Task: estimate the PBEsol result for K4InBr5 (I4/m).
Answer: hole effective mass mh* harmonically averaged over directions 0.717 m0, Voigt–Reuss–Hill shear modulus 7.69 GPa, aggregate Young's modulus Y (VRH) 19.96 GPa, elastic modulus C11 34.11 GPa and elastic modulus C12 9.86 GPa

Task: estimate the revTPSS result for Ge at the As position (Ge_As) in Al3P2As (P3m1) (1 in 4) (remark: doubtful: the moment doesn't fit the electron count, so bands are partly filled on this k-mesh).
Answer: calculated maximum gap around the Fermi energy 0.613 eV and calculated HOMO-LUMO gap 0.000 eV

Q: What does r2SCAN+D3(BJ) give for an atomically thin sheet of PdCuBr6 (C2/m) (1 layer)?
A: The cleaving energy is 0.25 J/m^2.

Q: What does rVV10 give for MnAlSi (I4mm)?
A: The compression modulus is 170 GPa.

Task: estimate the OFR2 result for Ta3Rh (Pm-3n).
Answer: electronic density of states near the Fermi level (within about 0.4 eV) 0.646 states/eV per atom

Task: estimate the MS-PBEl result for Zn at the Pt position (Zn_Pt) in tetragonal diplatinum silicide (1 in 16) (remark: doubtful: it includes the strain energy of another functional's geometry).
Answer: substitutional energy 1.69 eV

Task: estimate the LDA result for the neutral P vacancy (V_P) (site 4 of 5) in In7P5Sb2 (R3m) (42-atom cell, from the pure elements) (remark: doubtful: it includes the strain energy of another functional's geometry).
Answer: formation enthalpy 2.43 eV

Q: What does PBEsol give for FeCoNi2 (P-3m1)?
A: The elastic modulus C12 is 171.4 GPa, the elastic modulus C13 is 122.9 GPa, the elastic modulus C33 is 425.8 GPa, the elastic modulus C44 is 80.29 GPa, the largest atomic spin magnetic moment is 2.434 Bohr magnetons and the ν_VRH is 0.312.

Task: estimate the MGGAC result for the (110) facet of HfAlC2 (P4/mmm) (9.0 Å film) (remark: doubtful).
Answer: electronic density of states near the Fermi level (within about 0.2 eV) 0.554 states/eV per atom

Task: estimate the HSE06 result for O at the N position (O_N) (site 2 of 4) in Sc5InN6 (Pmmm) (1 in 12) (remark: doubtful: the k-mesh, or the interpolation on it, may be too coarse).
Answer: calculated maximum gap around the Fermi energy 1.411 eV

Q: What does PBEsol give for Ag substituting for Cu in CuWO3F2 (P21/m) (1 in 4)?
A: The total spin moment ms of the cell is 4 Bohr magnetons and the largest atomic spin magnetic moment is 0.697 Bohr magnetons.

Q: What does PBEsol give for Hf5TiSi6 (C2)?
A: The compression modulus is 159 GPa.

Task: estimate the PET-MAD-S 1.6+D3(BJ) (machine-learned potential) result for the (010) facet of Pb2HgS2I2 (C2/m) (6.6 Å film).
Answer: surface energy per unit area 0.39 J/m^2

Q: What does HSE06+D3(BJ) give for ordered NbMo0.5W0.5Se4 (Pm) (remark: doubtful: it includes the strain energy of another functional's geometry)?
A: The E_f is -0.80 eV/atom.

Q: What does rMS-RPBEl give for an atomically thin sheet of CrSeBr (chromium selenide bromide) (P3m1) (1 layer)?
A: The largest atomic spin magnetic moment is 3.169 Bohr magnetons.

Task: estimate the BEEF-vdW result for a (0001)-cut slab of V (vanadium) (about 11 Å thick, with Nb for the outermost V).
Answer: electronic density of states near the Fermi level (within about 0.2 eV) 1.600 states/eV per atom

Task: estimate the r2SCAN+rVV10 result for As at the Se position (As_Se) in RbFeSe2 (C2/c) (1 in 16).
Answer: total spin moment ms of the cell 1 Bohr magnetons and largest atomic spin magnetic moment 3.485 Bohr magnetons

Q: What does HSE12s give for Ca3N2 (calcium nitride) (C2/m)?
A: The calculated direct band gap is 2.494 eV.
In experiments on Ca3N2 (α, anti-bixbyite, Ia-3), the band gap is 1.55 eV.

Q: What does HSE06 give for the (100) facet of RbLi2F3 (Immm) (3.8 Å film)?
A: The E_vac − E_CBM is 0.85 eV.

Task: estimate the PBEsol+DMFT result for Fe7B3 (P63mc).
Answer: largest screened d-shell local moment in the paramagnetic phase 0.844 Bohr magnetons and maximum instantaneous local moment of a d shell 1.937 Bohr magnetons

Task: estimate the PBEsol result for Li at the Cd position (Li_Cd) (next to 4 Se) in ordered Mg0.2Cd0.8S0.6Se0.4 (Cm) (1 in 12).
Answer: substitutional energy -0.04 eV

Task: estimate the r2SCAN+SOC result for Ag2Cu3 (P4/mmm).
Answer: electronic density of states near the Fermi level (within about 0.2 eV) 0.291 states/eV per atom

Task: estimate the HISS result for Ga at the Zn position (Ga_Zn) in Pd9CuZn2 (P4/mmm) (1 in 8).
Answer: electronic density of states near the Fermi level (within about 0.4 eV) 0.580 states/eV per atom

Task: estimate the HSE06 result for Al at the Zn position (Al_Zn) in ZnInSn (F-43m) (1 in 8).
Answer: substitutional energy 0.17 eV